At the PBEsol level, TaMnGe in P-62m shows a magnetic moment per atom of 0.22 μ_B/atom. According to r²SCAN+D3(BJ), an isolated sheet of MoW$_3$S$_7$Se in Pm (1 layer) (remark: doubtful) has a CBM depth below vacuum of 3.93 eV.